According to rev-vdW-DF2, an ordered monolayer of the thiol C8H18S (R-SH → RS* + ½ H2, R = octyl) on bare Co(0001) (4.76 molecules per nm², 1 per cell) (remark: not checked against measurements; uncertain by about 0.2 μB) has a change in the ferromagnetic slab's spin moment on coating of -0.6 μB per molecule.